1. Ti4Nb3VN8 (#8), substitutional Zr impurity at the Ti site (Zr_Ti) (site 3 of 4), 1 in 12: PET-OMat-S (machine-learned potential) substitution energy 0.09 eV
2. CdHgS2 (R-3m), (10-10) surface, 5.9 Å film: HSE06 ionization energy 4.92 eV
3. KPtO6I (P312), (11-20) surface, 10.4 Å film: PBEsol electron affinity (EA) 5.43 eV
4. FrNaH2 (#129): PET-MAD-S 1.6 (machine-learned potential) cell volume per atom 24.0 Å^3/atom
5. FeCo5Ga2 (#139), neutral Fe-on-Ga antisite (Fe_Ga), 32-atom cell: r2SCAN average outward relaxation of the first-neighbor shell around the defect -0.027 Å, maximum change in position of a host atom 0.030 Å
6. Cs2ZnSnTe3Se (#8): PBEsol hole effective mass mh* harmonically averaged over directions 0.456 mₑ, Voigt–Reuss–Hill shear modulus 9.42 GPa, aggregate Young's modulus Y (VRH) 24.12 GPa, maximum zone-centre phonon frequency ω_max of the modelled cell 217.1 cm^-1, excess enthalpy over a mechanical mixture of I-42m Cs2ZnSnTe4 and I-42m Cs2ZnSnSe4 6.757 meV/atom, polycrystalline Poisson's ratio ν (Hill average) 0.280
7. Sn5Ge9 (#44), substitutional As impurity at the Ge site (As_Ge) (site 7 of 9), 1 in 18: r2SCAN unit-cell parameter a 4.257 Å, unit-cell edge length b 4.263 Å, c 42.20 Å, avg. dopant–NN distance (4 neighbors) 2.692 Å, volume change per atom 0.979 %
8. Rh3In4 (#166), (0001) surface, 14.5 Å film: r2SCAN density of states within about 0.2 eV of the Fermi energy 0.465 states/eV per atom